{"compound": "Zr₂PdGa₈", "space_group": "P4/mmm", "method": "r2SCAN meta-GGA", "average volume of zirconium atoms by Bader partitioning [Å3]": 15.0, "average volume of palladium atoms by Bader partitioning [Å3]": 18.8, "average volume of gallium atoms by Bader partitioning [Å3]": 17.5}
{"compound": "RbC₂N₂I₃", "space_group": "Pmmn", "method": "r²SCAN+rVV10 shifted to the HSE06 gap", "direct absorption onset at α = 1 μm⁻¹ [eV]": 4.31, "calculated absorption onset relative to the band gap [eV]": 0.32, "direct absorption onset at α = 10 μm⁻¹ [eV]": 4.39, "direct optical absorption coefficient α at λ = 589 nm [per μm]": 0.00, "maximum theoretical PV efficiency for a 0.5-micrometer-thick absorber (direct absorption only) [%]": 0.0}